Calculated properties

Q: What does MACE-MPA-0 (machine-learned potential) give for In1 Ni2 Y1 (P6$_3$/mmc)?
A: The elastic stiffness constant C$_{44}$ is 39.47 GPa, the ν (Hill average) is 0.298, the speed of sound (longitudinal, polycrystalline) is 4.084 km s⁻¹, the v$_t$ (polycrystal) is 2.190 km s⁻¹ and the elastic Debye temperature θ$_D$ is 276.3 K.

Task: estimate the PET-OMAD-S (machine-learned potential) result for Tl1 Y2 Zn2 (P4/mbm).
Answer: elastic stiffness constant C$_{44}$ 48.98 GPa, ν (Hill average) 0.262, speed of sound (longitudinal, polycrystalline) 3.800 km s⁻¹, v$_t$ (polycrystal) 2.159 km s⁻¹ and elastic Debye temperature θ$_D$ 254.5 K

Q: What does PET-OMat-S (machine-learned potential) give for Fe2 Pt1 Ti3 (P4/mmm)?
A: The elastic stiffness constant C$_{44}$ is 54.41 GPa, the ν (Hill average) is 0.338, the speed of sound (longitudinal, polycrystalline) is 5.478 km s⁻¹, the v$_t$ (polycrystal) is 2.708 km s⁻¹ and the elastic Debye temperature θ$_D$ is 376.9 K.

Q: What does HSE06 give for Li1 Pt1 Rh1 Sc1 (F-43m)?
A: The elastic stiffness constant C$_{44}$ is 57.78 GPa, the ν (Hill average) is 0.337, the speed of sound (longitudinal, polycrystalline) is 4.469 km s⁻¹, the v$_t$ (polycrystal) is 2.215 km s⁻¹ and the elastic Debye temperature θ$_D$ is 300.8 K.

Q: What does MACE-MPA-0+D3(BJ) (machine-learned potential) give for Cd1 K1 O2 Rb1 (I4mm)?
A: The elastic stiffness constant C$_{44}$ is 7.18 GPa, the ν (Hill average) is 0.320, the speed of sound (longitudinal, polycrystalline) is 3.431 km s⁻¹, the v$_t$ (polycrystal) is 1.767 km s⁻¹ and the elastic Debye temperature θ$_D$ is 206.1 K.

Q: What does PET-OMAD-S (machine-learned potential) give for magnesium sulphide (P6$_3$mc) (initially P63mc)?
A: The elastic stiffness constant C$_{44}$ is 15.16 GPa, the ν (Hill average) is 0.358, the speed of sound (longitudinal, polycrystalline) is 6.168 km s⁻¹, the v$_t$ (polycrystal) is 2.899 km s⁻¹ and the elastic Debye temperature θ$_D$ is 343.9 K.

Q: What does PET-OMAD-S (machine-learned potential) give for Bi1 Cl6 Cs1 Ge1 (P312) (at the lattice parameters of CsGeBiBr$_6$)?
A: The elastic stiffness constant C$_{44}$ is 1.52 GPa, the ν (Hill average) is 0.352, the speed of sound (longitudinal, polycrystalline) is 1.644 km s⁻¹, the v$_t$ (polycrystal) is 0.785 km s⁻¹ and the elastic Debye temperature θ$_D$ is 76.47 K.

Q: What does MACE-MPA-0 (machine-learned potential) give for Hf5ZrO3 (R3)?
A: The elastic stiffness constant C$_{44}$ is 74.60 GPa, the ν (Hill average) is 0.318, the speed of sound (longitudinal, polycrystalline) is 4.520 km s⁻¹, the v$_t$ (polycrystal) is 2.335 km s⁻¹ and the elastic Debye temperature θ$_D$ is 311.4 K.

Q: What does MACE-MPA-0 (machine-learned potential) give for Al4 Pt5 Rh1 (P4/mmm)?
A: The elastic stiffness constant C$_{44}$ is 71.06 GPa, the ν (Hill average) is 0.365, the speed of sound (longitudinal, polycrystalline) is 4.698 km s⁻¹, the v$_t$ (polycrystal) is 2.168 km s⁻¹ and the elastic Debye temperature θ$_D$ is 297.8 K.

Task: estimate the PET-OMat-S (machine-learned potential) result for Co1 Nb5 Zn4 (P4/mmm).
Answer: elastic stiffness constant C$_{44}$ 101.6 GPa, ν (Hill average) 0.351, speed of sound (longitudinal, polycrystalline) 4.912 km s⁻¹, v$_t$ (polycrystal) 2.352 km s⁻¹ and elastic Debye temperature θ$_D$ 313.3 K

Task: estimate the SevenNet-l3i5 (machine-learned potential) result for Al1 Co1 O6 Sc2 (R3).
Answer: elastic stiffness constant C$_{44}$ 43.97 GPa, ν (Hill average) 0.387, speed of sound (longitudinal, polycrystalline) 7.128 km s⁻¹, v$_t$ (polycrystal) 3.056 km s⁻¹ and elastic Debye temperature θ$_D$ 468.0 K

Q: What does MACE-MPA-0 (machine-learned potential) give for Ag1 Al1 Ni2 Te4 (I-42m) (at the lattice parameters of AgZn$_2$AlTe$_4$)?
A: The elastic stiffness constant C$_{44}$ is 22.42 GPa, the ν (Hill average) is 0.247, the speed of sound (longitudinal, polycrystalline) is 3.233 km s⁻¹, the v$_t$ (polycrystal) is 1.874 km s⁻¹ and the elastic Debye temperature θ$_D$ is 197.7 K.

Task: estimate the MACE-MPA-0 (machine-learned potential) result for Ag1 Hf1 Nb1 (I4mm) (at the lattice parameters of HfZrAg).
Answer: elastic stiffness constant C$_{44}$ 41.19 GPa, ν (Hill average) 0.403, speed of sound (longitudinal, polycrystalline) 3.093 km s⁻¹, v$_t$ (polycrystal) 1.249 km s⁻¹ and elastic Debye temperature θ$_D$ 152.5 K

Q: What does PBEsol give for CsK5As2 (P3m1)?
A: The elastic stiffness constant C$_{44}$ is 4.86 GPa, the ν (Hill average) is 0.316, the speed of sound (longitudinal, polycrystalline) is 2.854 km s⁻¹, the v$_t$ (polycrystal) is 1.482 km s⁻¹ and the elastic Debye temperature θ$_D$ is 146.6 K.

Q: What does PET-OMat-S+D3(BJ) (machine-learned potential) give for Cd4 Mg3 S6 Se1 (R3m)?
A: The elastic stiffness constant C$_{44}$ is 14.37 GPa, the ν (Hill average) is 0.366, the speed of sound (longitudinal, polycrystalline) is 4.524 km s⁻¹, the v$_t$ (polycrystal) is 2.078 km s⁻¹ and the elastic Debye temperature θ$_D$ is 240.3 K.

Q: What does PET-OMAD-S (machine-learned potential) give for Al1 Mo4 Ti5 (P4/mmm)?
A: The elastic stiffness constant C$_{44}$ is 15.11 GPa, the ν (Hill average) is 0.412, the speed of sound (longitudinal, polycrystalline) is 5.130 km s⁻¹, the v$_t$ (polycrystal) is 1.982 km s⁻¹ and the elastic Debye temperature θ$_D$ is 268.7 K.